Computed values

r2SCAN predicts that SrPt2 (Fd-3m) has a shear modulus of 54 GPa and a Young modulus of 143 GPa.